Computed values

| Formula | Case | Functional | Remark | Result |
|---|---|---|---|---|
| GeO2 on Ge(001) | Ge dangling bond (backed by two Ge and one O) (charge -1; 0.3 Å into the Ge from the interface; nearest its centre are Ge at 0.0 Å, O at 1.8 Å and Ge at 2.6 Å) in a stack | PBEsol on HSE06 geometries | atoms' shifts narrowly missed their lab check; one small model of the interface | defect-induced initial-state ΔEB(Ge 2p) for one atom at a distance of 0.0 Å from the defect center -0.79 eV; defect-induced initial-state ΔEB(O 1s) for one atom at a distance of 1.8 Å from the defect center -0.51 eV; defect-induced initial-state Ge 2p binding-energy shift averaged over 2 atoms 2.6 Å from the defect center -0.51 eV; defect-induced initial-state ΔEB(O 1s) for one atom at a distance of 3.0 Å from the defect center -0.13 eV; defect-induced initial-state ΔEB(O 1s) for one atom at a distance of 3.1 Å from the defect center -0.13 eV; defect-induced initial-state ΔEB(O 1s) for one atom at a distance of 3.5 Å from the defect center -0.06 eV |
| gas-phase ligand exchange Hf(N(CH3)2)3Cp + AlCl3 → Hf(N(CH3)2)3Cl + AlCpCl2 | - | r²SCAN-D4//ωB97X-D3(BJ) | not checked against measurements; the saddle lies below the separated products | enthalpy of activation at 298 K (singlet pathway, from separated reactants) -57.6 kJ mol⁻¹ |
| protonolysis reaction Pt(CH₃)₂(CO)₂(g) + CH₃OH(g) → Pt(CH₃O)(CH₃)(CO)₂(g) + CH₄(g) | - | transition-state theory with Eckart tunneling on ωB97M-V//ωB97X-D3(BJ) | this method missed its lab check on rates | log10 k_HPL at 100 °C (k in cm³/molecule/s) -37.7; log10 k_HPL at 200 °C (k in cm³/molecule/s) -33.0; log10 k_HPL at 300 °C (k in cm³/molecule/s) -29.8; log10 k_HPL at 400 °C (k in cm³/molecule/s) -27.4 |
| sapphire (Al₂O₃) | Pd dopant on an Al site (PdAl), charge -2, spin 1/2, about C1 symmetry, nucleus: O with 3 Al at 1.77 to 1.86 Å and 1 Pd at 2.10 Å, 2.1 Å from the atom with the most spin | HSE06 | - | isotropic hyperfine parameter a for ¹⁷O -17.0 MHz; anisotropic part b of the ¹⁷O hyperfine interaction (A∥ = a_iso + 2b) -5.78 MHz; Voronoi spin population of the atom 0.029 electrons; s-orbital spin population in the atom's PAW sphere 0.002 electrons; net p-electron spin within the atom's projector augmented-wave sphere 0.023 electrons |
| Cu substituted at Sc sites of the Al₃Sc(111)/wurtzite AlN(0001̄) coincidence interface, N-terminated on the AlN side | 1 solute per 1.16 nm², 4:13 surface unit cell match, twist angle 13.9°, AlN strain 3.2% and 3.2% | RPBE | the same calculation in r2SCAN missed its lab check; an idealized interface, with no sites tried inside the AlN; the conductor would break within itself first; the fracture surfaces are metastable | Rice-Wang embrittlement energy per solute atom, signed negative for embrittlers and positive for cohesion enhancers, solute ending up on the Al₃Sc fracture surface 0.06 eV |
| wurtzite GaN with Ca on 16.7% of the cation sites and Hf on 16.7% of the cation sites | (0001) film at -2% biaxial strain, one quasi-random Ga32Ca8Hf8N48 cell, uniform polarization reversal through the layered hexagonal structure | r2SCAN | not checked against measurements | polarization reversal barrier 408.6 meV per formula unit; energy difference between the reversed and initial states at fixed dopant positions -1.8 meV per formula unit; half of the polarisation reversal 2P_s along the c-axis 123.7 μC/cm2 |
| In-Zn-O in the amorphous phase (In:Zn at. ratio 2:1) | O atom (bonded to 3 In and 1 Zn; to 2 In and 1 Zn without the defect; 3.84 Å from the defect) at an O vacancy (charge 0; the missing O was bonded to 4 In; nearest metals In at 1.7 Å, In at 2.4 Å, In at 2.5 Å, In at 2.8 Å and Zn at 3.7 Å) | r2SCAN | such values missed their lab check; a learned potential made the glass; includes a lasting rearrangement of the glass | C_Q(¹⁷O) -2.32 MHz; asymmetry parameter η of the electric field gradient tensor 0.63 |
| wurtzite AlN | C–Ti complex (CN–TiAl), charge -1, spin 1/2, about Cs symmetry, nucleus: Al with 3 N at 1.91 to 1.92 Å and 1 C at 1.92 Å, 3.0 Å from the atom with the most spin | r²SCAN on HSE06 geometries | - | aluminum-27 nuclear quadrupole coupling eQV_zz/h -5.05 MHz; Voronoi spin population of the atom -0.001 electrons |
| α-In₂Se₃-type AlInSe₂Te monolayer, atomic planes Se/Al/Te/In/Se from bottom to top | reversed form, fourfold metal above, in the cell of the polar form with fourfold metal below | PBEsol with spin-orbit coupling | not checked against measurements; the polar form is unstable | theoretical band-gap energy 0.34 eV |
| the gas-phase protolysis Hf(N(CH3)2)4 + N2H4 → Hf(N(CH3)2)3(NH2NH) + HN(CH3)2 | - | PW6B95-D3(BJ)//ωB97X-D3(BJ) | the same calculation in ωB97M-V missed its lab check on activation energies | enthalpy of activation at 298 K (singlet pathway, from separated reactants) -20.0 kJ mol⁻¹ |
| pristine Mo(110) | ordered monolayer of the carboxylic acid C11H5F17O2 (R-COOH → RCOO* + ½ H2, R = 1H,1H,2H,2H-perfluorodecyl), 3.58 molecules/nm², 1 per cell | rev-vdW-DF2 | a carboxylate has bent over, and binds through its carbon too | average number of bonds anchoring the adsorbate to the surface 6 per molecule |
| In-Zn-O in the amorphous phase (In:Zn at. ratio 1:2) | H atom (neighbours Zn at 1.68 Å (which has 3 O), Zn at 1.76 Å (3 O), In at 1.97 Å (3 O); nearest O at 2.74 and 2.74 Å) at an O vacancy with two H 4.3 Å away (charge 0; as two H on metals; the missing O was bonded to 4 In; the metals nearest to the vacant site are In at 2.2 Å, In at 2.7 Å, In at 2.7 Å, In at 2.9 Å and Zn at 3.0 Å) | LAK on r²SCAN geometries | such values missed their lab check, which had only other elements; a learned potential made the glass; includes a lasting rearrangement of the glass | ²H C_Q -0.055 MHz; asymmetry parameter η of the electric field gradient tensor 0.15 |
| Ga-Zn-O in the amorphous phase (Ga:Zn at. ratio 2:1) | Zn atom (bonded to 4 O at 1.90 to 2.00 Å), pristine, quenched model 5 | r²SCAN with semicore states | such values missed their lab check; a learned potential made the glass | ⁶⁷Zn quadrupole coupling C_Q (eQV_zz/h) -13.6 MHz |
| H₃O⁺-mediated Si–O bond hydrolysis in Si(OSiH₃)(OH)₂–OSiH₃ (SiO₂ cluster model) in aqueous solution | associative attack at 1 molar etchant, with 6 more water molecules included explicitly | ωB97M-V/SMD//B3LYP-D4 | this method missed its lab check; probably too high, as the hydronium must stay beside the bond | reactant complex (RC) electronic energy relative to infinitely separated reactants -53.4 kJ mol⁻¹; electronic energy of the first transition state (Si-O bond formation) relative to the separated reactants 0.1 kJ mol⁻¹; ΔE_elec of the first intermediate (adduct) vs. separated reactants -9.6 kJ mol⁻¹; TS2 electronic energy (H transfer, vs. free reactants) 4.4 kJ mol⁻¹; electronic energy of the addition intermediate Int2 relative to the separated-reactant asymptote -2.1 kJ mol⁻¹; relative electronic energy of TS3 (Si–O scission with H transfer, separated reactants = 0) 12.0 kJ mol⁻¹ |
| aminated m-HfO₂(001) (3.8 μ-NH₂ nm⁻², 3.8 μ-OH nm⁻²) | C atom (bonded to 3 H and C; C-C 1.48 Å) of intact adsorbed acetylacetone (enol), θ = 0.95 nm⁻² | HSE06 ΔSCF on r²SCAN+rVV10 geometries | its lab check passed, but had no case like this; the surface is metastable, as it has a lower form; at best metastable, as a reacted form is lower | C 1s core ionization energy (relative to the vacuum level of the surface with no adsorbate, calibrated using one experimental peak) 291.09 eV |
| β-Si₃N₄ | Hf–vacancy complex (HfSi–VN), N site type: 3 × Si at mean 1.73 Å, spin polarization 1 μB at q = 0 and 0 μB at q = -1 | HSE06 | - | transition level ε(0/−) measured from the VBM 2.92 eV; transition level ε(0/−) measured down from the CBM 2.85 eV |